- BaMn2As2 in I4/mmm, temperature: 300: Boltzmann equation in r²SCAN mean phonon Γ/ω (r2SCAN, 300 K) 1.2 %, relative coherence contribution to the lattice thermal conductivity at 300 K (BTE, r2SCAN) 1.93 %
- Al₂ZnSiN₄ in P2₁: r2SCAN bulk modulus B0 213 GPa
- Cu3Co3S8 in R-3m: r2SCAN total magnetic moment per atom 0.00 μ_B/atom
- Ni₂ZnO₃ in P3̄m1, (101̄2) slab: r2SCAN surface formation energy 1.02 J/m2
- AlSbO₃ in R3̄: r2SCAN bulk modulus B0 37 GPa
- Hg₂Au₂ThRa₅ in P4/mmm: isotropic Eliashberg theory in PBEsol Tc (isotropic Migdal–Eliashberg) 1.0 K
- InSiSe3 in R-3: HSE06+D3 frequency of the highest-intensity Raman-active mode at the HSE06 level 169 cm⁻¹, HSE06-calculated scattering efficiency S of the strongest Raman band above 50 cm⁻¹ 5883.1 10⁻⁹ per cm and steradian, HSE06 differential Raman cross section per unit volume summed over all non-LO lines above 50 cm⁻¹ 7457.3 10⁻⁹ per cm and steradian, fraction of the total integrated Raman intensity in the strongest peak (HSE06) 79 %, highest Γ-point phonon frequency without LO–TO splitting (HSE06) 559 cm⁻¹
- Ti₃ON in R3̄, (112̄3) slab: r2SCAN E_vac − EF 3.88 eV
- Au₂S in Pn3̄m, (110) slab: r2SCAN surface formation energy 0.47 J/m2
- NiCoMgLiGe₂ in Pmm2: r2SCAN bulk modulus B0 72 GPa
- Ge₉Si in I4̄, temperature: 300, mass of: Si, mass: 72.6: Boltzmann equation in r²SCAN, with Si's mass set to 72.6 average lattice thermal conductivity at 300 K (BTE, r2SCAN) with the atomic mass of one element changed 52.80 W/(m·K), lattice thermal conductivity along the most conductive direction at 300 K (BTE, r2SCAN, atomic mass of one element changed) 53.54 W/(m·K), lattice thermal conductivity along the least conductive direction at 300 K (BTE, r2SCAN, one element's atomic mass modified) 51.30 W/(m·K), κL,max/κL,min at 300 K (r²SCAN, BTE, mass of one element modified) 1.04, orientationally averaged lattice thermal conductivity κl at 300 K with monoisotopic elements and mass substitution on one species (Peierls–Boltzmann equation, r2SCAN) 58.84 W/(m·K), average frequency-normalised phonon broadening at 300 K from Boltzmann transport in r2SCAN with a modified mass for one element 0.40 %
- Rh₃Y₄ in R3̄m: PBEsol ΔHf -0.72 eV/atom
- TiHfO₄ in P2₁2₁2₁: r2SCAN shear modulus 79 GPa, E 209 GPa
- TaMnBa₂O₆ in I4/mmm: r²SCAN+U calculated energy band gap 1.03 eV
- Al₃BeLaCaSi₄ in P3m1: r2SCAN total magnetic moment per atom 0.00 μ_B/atom
- Rh2VO6 in P42/mnm: r2SCAN D_calc 6.41 g/cm3, decomposition energy (negative if stable) 24 meV atom⁻¹, cohesive energy 5.15 eV/atom, D(EF) 0.28 per eV per atom
- Y₂LaSi₆N₁₁ in P4bm: r2SCAN r2SCAN electronic dielectric constant 4.91
- Li4AgAuSb2 in P-4m2: r2SCAN total magnetic moment per atom 0.00 μ_B/atom
- Y₂PtB₃C₃Bi in R3, temperature: 300: Boltzmann equation in PET-MAD, on a structure that the potential relaxed and DFT didn't relative weight of the four-phonon channel in the scattering of phonons that carry heat, from MLIP-based Boltzmann transport at 300 K 6.7 %, phonon mean-free-path at a normalised accumulated thermal conductivity of 0.5 at 300 K (Peierls–Boltzmann equation, ML interatomic potential) 13.0 nm, lattice thermal conductivity κa at 300 K (Boltzmann transport, ML potential) 11.80 W/(m·K), BTE-calculated LTC along the b axis at 300 K using a machine-learning force field (MLFF) 11.80 W/(m·K), lattice thermal conductivity κL in the c direction at 300 K from the phonon BTE with a machine learning interatomic potential 2.06 W/(m·K)
- SmNi2P2 in I4/mmm, (116) surface, no spin: r2SCAN surface formation energy 1.23 J/m2
- GaSiPN₄ in R3̄: fully quasi-harmonic phonons in HSE06 (with r²SCAN's k-mesh correction) full-QHA orientation-averaged linear expansion coefficient αL at 300 K with the HSE06 hybrid functional 1.5 ppm/°C
- AlLa₃ in Pm3̄m: r²SCAN+rVV10 decomposition energy (negative if stable) 38 meV atom⁻¹, D(EF) 1.41 per eV per atom
- LiLuF4 in I41/a: r2SCAN εs 7.6
- Y₁₃Li₃O₁₀N₆ in R3m: r2SCAN difference in reflectivity between polarization directions at a wavelength of 633 nm 69 points, mean interband contribution to Im ε between 800 and 2500 nm 10.0, average C_abs/V of a small sphere in water (λ = 700–1350 nm) 30.2 μm² per μm³, average C_abs/V of a small sphere in water (λ = 400–700 nm) 12.7 μm² per μm³